{"formula": "Ba2 O6 Ru1 Ti1", "sg": "P4/mmm, tetragonal", "xc": "r²SCAN", "remark": "doubtful", "largest local magnetic moment (spin contribution) [μ_B]": 1.115}
{"formula": "CdMnGeO4", "sg": "Imma", "case": "+2.4% biaxial strain in the (001) plane", "xc": "PBEsol", "largest local magnetic moment (spin contribution) [μ_B]": 3.858, "E_strained − E_unstrained [meV atom⁻¹]": 6.348, "⟨σ∥⟩ (tension positive) [GPa]": 3.652}